{"formula": "YCrFeSi₂", "sg": "No. 119", "xc": "r2SCAN", "total magnetic moment per atom [Bohr magnetons per atom]": 0.0}